{"formula": "Ba₄SrSn₃O₁₂", "sg": "Im3̄m", "case": "neutral Sn vacancy (V(Sn)), 40 atoms/cell", "xc": "vdW-DF-C09", "DOS within ~0.4 eV of EF [states/eV per atom]": 0.945}
{"formula": "Gd2AgZn", "sg": "P4/mmm", "case": "(110) surface, 10.1 Å film", "xc": "PBEsol", "calculated bandgap energy [eV]": 0.0}